Computed values

Within r²SCAN+U, double perovskite Ba2MnMoO6 in Fm-3m is found to have a nearest-neighbour Mo–O distance of 1.92 angstrom, a nearest-neighbour Mn–O distance of 2.18 angstrom and a nearest-neighbour Ba–O distance of 2.90 angstrom.

Within r2SCAN, orthorhombic HfRh6Ti5 in Immm is found to have an average QTAIM charge of Hf of 1.43 e, an average QTAIM charge of Ti of 1.41 e and an average QTAIM charge of Rh of -1.42 e.

orthorhombic B2FeNb2 in Cmmm was studied in r2SCAN, where its enthalpy of formation equals -0.63 eV/atom.

Cs2TlInF6 in Fm-3m was studied in r2SCAN, where its average QTAIM atomic volume of Cs equals 36.8 Å^3, its average QTAIM atomic volume of Tl equals 26.9 Å^3, its average QTAIM atomic volume of In equals 11.0 Å^3 and its average QTAIM atomic volume of F equals 16.7 Å^3.